Calculated properties

- SrPd2In5 (Immm): DFT (PBEsol) lowest zone-center optical phonon frequency (negative if imaginary) 43.07 cm-1
- PbSi7 (Cm): PET-OMat-S (machine-learned potential) lowest zone-center optical phonon frequency (negative if imaginary) 54.30 cm-1
- CdPbSe2 (Pmc2_1, no. 26): DFT (r2SCAN) lowest zone-center optical phonon frequency (negative if imaginary) 13.98 cm-1
- MgTiRhTl (F-43m): DFT (r2SCAN) lowest zone-center optical phonon frequency (negative if imaginary) 142.4 cm-1, average lattice thermal conductivity at 300 K 1.782 W m-1 K-1, isotopically pure lattice thermal conductivity κ_pure at 300 K, averaged over x, y and z 1.786 W m-1 K-1
- A15 Ta3Sb: DFT (r2SCAN) lowest zone-center optical phonon frequency (negative if imaginary) 89.22 cm-1
- KLaTi2O6 (Imm2, no. 44): DFT (PBEsol) lowest zone-center optical phonon frequency (negative if imaginary) -83.14 cm-1, ⟨ε∞⟩ 6.592, n∞ (orientational average) 2.567
- ordered In0.25Al0.75Sb (Pmm2, no. 25), +0.8% axial strain in the [100] direction: DFT (PBEsol) lowest zone-center optical phonon frequency (negative if imaginary) 43.84 cm-1
- Ca2Al2In (Immm, no. 71): DFT (PBEsol) lowest zone-center optical phonon frequency (negative if imaginary) 45.93 cm-1, EPC constant λ 0.646, 300 K electron mean free path 5.013 nm
- lithium fluoride, +0.8% equibiaxial strain in (110): DFT (PBEsol) lowest zone-center optical phonon frequency (negative if imaginary) 292.4 cm-1, average lattice thermal conductivity at 300 K 12.38 W m-1 K-1, isotopically pure lattice thermal conductivity κ_pure at 300 K, averaged over x, y and z 12.45 W m-1 K-1; vs experimental value: unstrained LiF (Fm-3m): thermal conductivity = 11 W/(m K)
- VTiSiC3 (P3m1, no. 156): PET-OMat-S (machine-learned potential) lowest zone-center optical phonon frequency (negative if imaginary) 101.1 cm-1
- Zr4ZnSnC2 (P-6m2, no. 187): MACE-MPA-0 (machine-learned potential) lowest zone-center optical phonon frequency (negative if imaginary) 61.42 cm-1
- In6PAs5 (P-4m2, no. 115): DFT (PBEsol) lowest zone-center optical phonon frequency (negative if imaginary) 38.31 cm-1, average lattice thermal conductivity at 300 K 19.48 W m-1 K-1, lattice thermal conductivity κ⊥ (normal to c) at 300 K 21.10 W m-1 K-1, isotopically pure lattice thermal conductivity κ_pure at 300 K, averaged over x, y and z 19.51 W m-1 K-1
- Ti3Zn2Ga (Cmmm): DFT (PBEsol) lowest zone-center optical phonon frequency (negative if imaginary) 126.4 cm-1
- HfMoVN3 (Imm2, no. 44): PET-OMat-S (machine-learned potential) lowest zone-center optical phonon frequency (negative if imaginary) -200.8 cm-1
- GdPd2In (Fm-3m), -1% biaxial strain in the (001) plane: hybrid DFT (HSE06) lowest zone-center optical phonon frequency (negative if imaginary) 63.59 cm-1
- LiZrSe2 (P-3m1, no. 164), uniaxial [0001] strain of +1.5%, laterally clamped: DFT (PBEsol) lowest zone-center optical phonon frequency (negative if imaginary) 142.8 cm-1